First-principles data

r2SCAN run on GaMg2 in No. 62 finished: permittivity at 633 nm (ε1) = -24, permittivity at 633 nm (ε2) = 44
r2SCAN run on C2SbSc4Te in No. 187 finished: permittivity at 633 nm (ε1) = 7.4, permittivity at 633 nm (ε2) = 12
r2SCAN run on CuGe2P4Si in No. 121 finished: permittivity at 633 nm (ε1) = 12, permittivity at 633 nm (ε2) = 5.2
r2SCAN run on TiSi2 in Pnma finished: permittivity at 633 nm (ε1) = 6.7, permittivity at 633 nm (ε2) = 27